* monoclinic HfO2 (space group P21/c), La on Hf's site next to Si on Hf's site, charge 0, spin 1/2, about C1 symmetry, nucleus: O with 1 Si at 1.74 Å, 1 Hf at 2.26 Å and 1 La at 2.60 Å, 2.1 Å from the atom with the most spin: HSE (remark: a lower, rearranged state exists) net p spin on the atom (in its PAW sphere) 0.359 electrons
* alpha-Al2O3 (space group R-3c), Hf on Al's site next to a vacancy of Al, charge +2, spin 2, about C1 symmetry, nucleus: O with 3 Al at 1.88 to 1.97 Å, with the most spin: HSE (remark: the ground state is unsure) net p spin on the atom (in its PAW sphere) 0.666 electrons